GaAl2As3 [Imm2] by DFT-PBEsol → calculated widest band gap in the vicinity of the Fermi level 1.348 eV, calculated energy of the lowest unoccupied state relative to the highest occupied state 1.348 eV